Si2CO2, sheet | PBE | ionization energy: 7.08 eV
AgInSe2 (silver indium diselenide) (P4/nmm), (100) facet, 7.8 Å thick film | r²SCAN | ionization energy: 5.17 eV